formula	symmetry	system	functional	total magnetic moment per atom [μB/atom]
monoclinic Rb2MgFe3F12	#12	-	r2SCAN meta-GGA	0.24
VTaAs2Br2	-	sheet, +1% biaxial strain in its plane	DFT (PBE)	0.21
tetragonal ZnSbCoO4	#95	-	PBE+U	0.40
orthorhombic CuCo2Ge2	#51	+1.6% biaxial strain in the (100) plane	DFT (PBE)	0.12
TiVO4	Cmmm	-1.2% biaxial strain in the (100) plane	DFT (PBEsol)	0.17
orthorhombic MgTiCl3	#63	-	DFT (PBE)	0.59
hexagonal Eu3Y2Bi3	#193	-	PBE+U	2.92
triclinic CuV2O6 (copper metavanadate)	#2	+1.5% biaxial strain in the (010) plane, other dimensions held	DFT (PBEsol)	0.11